Computed values

α-quartz GeO2 (P3121), Hf on Ge's site next to P on Ge's site, charge 0, spin 1/2, about C1 symmetry, nucleus: Hf with 5 O at 1.92 to 2.23 Å, part of the defect, 4.63 Å from the atom with the most spin by r²SCAN on HSE06 geometries (remark: this charge is never the stable one; the isotropic part lacks core polarization) => ¹⁷⁷Hf isotropic hyperfine parameter a_iso 7.64 MHz, dipolar ¹⁷⁷Hf hyperfine coupling constant T (A∥ = a_iso + 2T) 0.59 MHz
cluster of 6 Au atoms on Si(111) with each top Si atom bonded to one CH3, putative global minimum, unreacted with the surface by PBEsol (remark: the same calculation in r2SCAN+rVV10 missed its lab check; may include a change of the surface itself; an atom lies within the surface; includes the cost of raising sunken adatoms to the surface; the intact adatom is only metastable; a larger cell may hold a lower, longer shape; rests on an intact structure that is metastable against reacting with the surface) => adatom detachment energy (one atom, final state an isolated adatom) 2.32 eV
AP-stacked CdI2-type CaCl2 bilayer in the AbC AcB registry, stacking order: bottom → top, anions: uppercase by rev-vdW-DF2 with spin-orbit coupling (remark: not checked against measurements) => interlayer electrostatic potential difference (top minus bottom, averaged over each layer's atoms) -64.5 mV
zircon-type HfSiO4, oxygen vacancy paired with lanthanum incorporated on the hafnium sublattice, charge 0, spin 1/2, about Cs symmetry, nucleus: O with 1 Si at 1.61 Å, 1 Hf at 2.16 Å and 1 La at 2.31 Å, 5.65 Å from the atom with the most spin by PBEsol on HSE06 geometries (remark: this charge is never the stable one) => ¹⁷O Fermi contact term -7.25 MHz, anisotropic ¹⁷O hyperfine coupling constant b (A∥ = a + 2b) -0.94 MHz, e²qQ/h for ¹⁷O -2.63 MHz, spin-up minus spin-down electron count in the atom's Voronoi cell 0.006 electrons
H3PO4-facilitated water attack on cluster-modeled SiO2 (Si(OSiH3)F2-OSiH3) with Si-O bond rupture in an aqueous medium, plus 3 explicit H2O, etchant conc. 1 M, proceeding associatively by ωB97M-V/SMD//B3LYP-D4 (remark: this method missed its lab check) => ΔG‡ for H transfer via TS3 measured from the separated reactants at 25 °C 45.9 kJ mol⁻¹, ΔG(INT3, adduct) vs. separated reactants at 25 °C 43.2 kJ mol⁻¹
bare rutile TiO2(110), surface O atom (bonded to 2 Ti, and to Si of the adsorbate; 0.1 Å above the adsorbate-free surface's top heavy atom) beside the adsorbed product of the step SiH3(NiPr2) → SiH3* + NiPr2*, coverage 0.87 per nm² by PBEsol ΔSCF on r²SCAN+rVV10 geometries (remark: its lab check passed, but had no case like this; the product may have lower forms) => O 1s BE (vs. E_vac of the adsorbate-free surface, one-point calibration to experiment) 536.81 eV, ΔBE(O 1s) vs. the substrate peak 0.69 eV
Ge(100)-(2×1) slab, one SH plus one H per dimer, every SH on the same row side, etch step (*Ge)2(*GeH)Ge(SH) + H2O(g) → (*Ge)2Ge(OH)(SH) + *GeH2 (H2O breaking the Ge-Ge dimer bond), at the site Ge, initially S at 2.26 Å and Ge at 2.45, 2.46, 2.50 Å, surface cell of 1.28 nm² by r²SCAN+rVV10 (remark: not checked against measurements) => reactant adsorption energy before reaction (negative means binding) -0.41 eV, reaction energy with the separated reactants as the zero of energy -0.06 eV
cubic In2O3, oxygen vacancy paired with nitrogen incorporated on the oxygen sublattice, total spin moment of 0 μB in the +3 charge state and 1 μB in the +2 charge state, with a metastable structure in the +2 charge state by HSE06 (remark: one charge is never the lowest (negative U); the pair isn't bound at some charges; depends on the cell's size; from an extrapolated curve; such values missed their lab check) => Franck–Condon relaxation energy in charge state +2 after a vertical transition from charge state +3 0.26 eV, SHR in charge state +2, from the geometry of charge state +3 6.5